First-principles data

## clean Si(111)-2×2 with adatoms, band of the Si-C stretch of CH3 bonded to Si (mixed with the wag of SiH2 bonded to C and Si; one mode per cell) at the reacting site after the step SiH3CH3(g) → SiH2CH3* + H* (at an adatom and the nearest rest atom (bare Si and bare Si)), 1.5 nm² cell
r2SCAN+rVV10 results
remark: not checked against measurements; this method's intensities are noisy on Si and Ge, and weak ones by twofold or more; the product may have lower forms
infrared intensity (per cell, field normal to the surface): 11 km/mol

## amorphous SiO2 with 4.1 OH per nm², band of the bend of CH bonded to two C and Hf (mixed with the C-C stretch of CH bonded to two C and Hf; the 3rd highest in wavenumber of 6 such; 2 modes per cell) at the reacting site after the step O-H* + O-Hf(C5H5)(NMe2)2* → (O)2Hf(C5H5)(NMe2)* + HNMe2 (earlier: HfCp(NMe2)3 binds at O-H and loses NMe2 as HNMe2), 1.5 nm² cell
PBEsol results
remark: not checked against measurements; one small patch, and a learned potential made the glass; the product may have lower forms
infrared intensity (per cell, field normal to the surface): 3.2 km/mol

## β-Si3N4(10-10) with 4.5 NH2 and 4.5 NH per nm², band of the antisymmetric N-H stretch of hydrogen-bonded NH2 bonded to Si (6 modes per cell), 1.3 nm² cell
r2SCAN+rVV10 results
remark: not checked against measurements
infrared intensity (per cell, field normal to the surface): 0.2 km/mol